Calculated properties

With rev-vdW-DF2, we obtain for the band of the Si-H stretch of SiH bonded to three Si (one mode per cell) beside the reacting site before the step SnH4(g) → SnH3* + H* (at two bonded surface atoms (bare Si and bare Si)) on otherwise H-covered Si(110) (1.3 nm² cell) a wave number (harmonic) of 2064 1/cm.

Calculations on the band of the bend of CH bonded to two C and Ir (mixed with the skeletal bend at CH bonded to two C and Ir; the 2nd highest in wavenumber of 5 such; one mode per cell) at the reacting site after the step O-H* + Ir(MeCp)(chd) → O-Ir(chd)* + MeCpH (chd = 1,3-cyclohexadiene) on hydroxylated α-cristobalite SiO2(101) (single silanols, 4.9 OH/nm²) (lateral cell size 1.6 nm²) with r2SCAN+rVV10 (remark: such values missed their lab check in r2SCAN+rVV10; the product may have lower forms) yield a wave number (harmonic) of 1038 1/cm.